F on O's site next to a vacancy of Hf in HfSiO4 (I41/amd) (charge -1, C1 symmetry) was studied in PBEsol at r2SCAN's lattice, where its F–Si bond length at the defect equals 1.625 Å and its bond length r(O–O) in the defect center equals 1.475 Å.
An F atom (bonded to Si) of intact adsorbed SiF4 on hydroxylated (-111) face of monoclinic-phase ZrO2 bearing 4.5 bridging OH groups per square nanometer (surface coverage 0.75 nm⁻²) was studied in r2SCAN+rVV10 (remark: a bond of the surface opens), where its d_F-Si equals 1.62 Å and its height relative to the topmost heavy atom of the surface before adsorption equals 2.4 Å.